Calculated properties

When a-B-Si-Al-O-N (cation ratio B:Si:Al = 49:39:12, N/(N+O) = 0.32) is calculated with r2SCAN+rVV10 (remark: a learned potential made the glass), the volumetric mass density is 2.240 g/cm3, the elastic modulus is 79.5 GPa, the average cation coordination number is 3.50, the average bond distance is 1.576 Å and the formation energy relative to the pure elements is -2.14 eV per atom.
We ran r2SCAN with HSE06's shift on a-InGeSnZnOx (In:Ge:Sn:Zn = 46:23:17:14) (remark: a learned potential made the glass) and found that its calculated optical gap E_opt from Tauc extrapolation is 2.35 eV and its refractive index n at λ = 633 nm is 2.035.
When a-AlSiZrOx (Al:Si:Zr = 51:39:10) is calculated with r²SCAN (remark: a learned potential made the glass), the DC dielectric constant is 7.45.
We ran r²SCAN on a-TaTiWOx (Ta:Ti:W = 48:26:26) (remark: a learned potential made the glass) and found that its DC dielectric constant is 18.4.
When a-Ge–Sb–Te (34 at.% Ge, 15 at.% Sb and 51 at.% Te) is calculated with r2SCAN with HSE06's shift (remark: a learned potential made the glass), the refractive index n at λ = 1550 nm is 5.110.
When a-HfLaZrOx (Hf:La:Zr = 38:36:26) is calculated with r²SCAN (remark: a learned potential made the glass), the DC dielectric constant is 21.3.
We ran r2SCAN with HSE06's shift on a-Al-La-O-N (cation ratio Al:La = 54:46, N/(N+O) = 0.05) (remark: a learned potential made the glass) and found that its calculated optical gap E_opt from Tauc extrapolation is 4.78 eV and its refractive index n at λ = 633 nm is 1.894.
We ran r²SCAN on a-HfAlLuLaOx (Hf:Al:Lu:La = 41:23:21:15) (remark: a learned potential made the glass) and found that its DC dielectric constant is 17.5.
When a-SiLaBOx (Si:La:B = 50:34:16) is calculated with r2SCAN with HSE06's shift (remark: a learned potential made the glass), the refractive index n at λ = 633 nm is 1.716.
When a-TaTiAlOx (Ta:Ti:Al = 35:35:30) is calculated with r2SCAN+rVV10 (remark: a learned potential made the glass), the volumetric mass density is 5.398 g/cm3, the elastic modulus is 118 GPa, the average cation coordination number is 5.32, the average bond distance is 1.917 Å and the formation energy relative to the pure elements is -3.15 eV per atom.
We ran r2SCAN+rVV10 on amorphous Si51B49 oxynitride with 32% N (remark: a learned potential made the glass) and found that its volumetric mass density is 2.284 g/cm3, its elastic modulus is 92.3 GPa, its average cation coordination number is 3.47, its average bond distance is 1.558 Å and its formation energy relative to the pure elements is -2.12 eV per atom.
We ran r2SCAN with HSE06's shift on a-GeTeS (atomic ratio Ge:Te:S = 30:20:50) (remark: a learned potential made the glass; this method failed a lab check: Tauc gap, between like materials) and found that its calculated optical gap E_opt from Tauc extrapolation is 1.32 eV.
When a-Ga–Ge–Se (12 at.% Ga, 25 at.% Ge and 63 at.% Se) is calculated with r²SCAN (remark: a learned potential made the glass), the DC dielectric constant is 10.1.
We ran r2SCAN with HSE06's shift on amorphous As29Ge27Te44 (remark: a learned potential made the glass) and found that its refractive index n at λ = 1550 nm is 4.349.
When amorphous Ga7Ge5Te88 is calculated with r2SCAN+rVV10 (remark: a learned potential made the glass), the volumetric mass density is 5.614 g/cm3, the elastic modulus is 19.7 GPa, the ⟨CN⟩ is 2.47, the average bond distance is 2.773 Å and the formation energy relative to the pure elements is 0.0384 eV per atom.
When a-Si-Zr-O-N (cation ratio Si:Zr = 75:25, N/(N+O) = 0.56) is calculated with r2SCAN with HSE06's shift (remark: a learned potential made the glass), the calculated optical gap E_opt from Tauc extrapolation is 3.88 eV and the refractive index n at λ = 633 nm is 1.998.